## HgPd4Te3 (Imm2)
r²SCAN results
rigidity modulus: 23 GPa
tensile modulus: 65 GPa

## Cd5Al3B4 (P-6m2)
r²SCAN results
rigidity modulus: 35 GPa
tensile modulus: 89 GPa

## B2 IrAl (Pm-3m)
r²SCAN results
rigidity modulus: 131 GPa
tensile modulus: 335 GPa

## ZnAlSbTe (R3m)
r2SCAN+rVV10 results
rigidity modulus: 29 GPa
tensile modulus: 73 GPa

## Li6CCl2 (Immm)
r²SCAN results
rigidity modulus: 19 GPa
tensile modulus: 47 GPa

## Ag3O4 (Fm-3m)
GGA-PBE results
rigidity modulus: 18 GPa
tensile modulus: 50 GPa

## BaHgO2 (P-6m2)
r²SCAN results
rigidity modulus: 12 GPa
tensile modulus: 32 GPa

## NaAlH4 (P-1)
GGA-PBE results
rigidity modulus: 3 GPa
tensile modulus: 7 GPa